## SiGe in R-3m, #166, (11-20) slab, 6.0 Å film with H-terminated surfaces
PBE results
γ (relative to bulk and molecular H2): 0.230 J/m2

## ZrSiSe in P4/nmm, (100) surface, 12.6 Å film
WC results
calculated electronic band gap: 0.00 eV

## Cd3Ca, (111)-cut slab, approximately 13 Å thick, with Bi on the outermost Ca sites
r2SCAN+D4 results
remark: doubtful
average DOS within approximately ±0.2 eV of the Fermi level: 0.507 states/eV per atom

## V4TiSi3 in I4/mcm, #140, (101) slab, 8.5 Å thick layer
LDA results
work function Φ: 4.55 eV

## ZrHfCo4Ge4 in Cmmm, #65
r2SCAN results
calculated electronic band gap: 0.00 eV

## AgCo in P-6m2, #187, (11-20) slab, 4.0 Å thick layer
PBEsol results
net spin moment: 0.90 μB/atom

## TaWMo in Fmm2
PBE results
formation energy per atom: -0.08 eV per atom

## GaInSc2O6 in R3, #146
PBE results
calculated width of the largest electronic gap close to EF: 3.328 eV
calculated E_LUMO − E_HOMO: 3.328 eV

## CsSbO3 in Pm-3m, #221, Sn dopant on a Sb site (SnSb), 1 out of 8
r2SCAN results
lattice constant a: 4.145 Å
mean distance between the dopant and its 6 nearest neighbours: 2.149 Å
relative change in mean atomic volume: 0.901 %

## WC-type NbN in P-6m2, S substituting for N, 5.56% S
PBEsol results
lattice constant a: 2.957 Å
c: 2.879 Å
mean distance between the dopant and its 6 nearest neighbours: 2.331 Å
relative change in mean atomic volume: 2.402 %

## AlGa2AsSb2 in Imm2, #44, (010) slab, 6.4 Å thick layer
HSE06 results
E_vac − E_VBM: 5.10 eV

## SnLi2F6 in P-31m, #162, (10-10) slab, 8.7 Å thick layer
PBE results
calculated electronic band gap: 5.25 eV

## Cu8O2SeS in F-43m
MACE-MPA-0 (machine-learned potential) results
max. Γ phonon freq. (computed cell): 529.8 cm^-1

## NaInOS in Pmm2, neutral O vacancy, 32-atom cell, from the pure elements
MACE-MPA-0 (machine-learned potential) results
defect formation energy: 3.68 eV

## Mg4S2SeTe in P3m1, #156, neutral Se on the Te site (SeTe), pure-element reservoirs, 32-atom supercell
PBE results
defect formation energy: -0.98 eV

## TiSi in Cmmm, #65, (010) slab, 12.6 Å thick layer
r2SCAN+rVV10 results
surface energy γ: 1.43 J/m2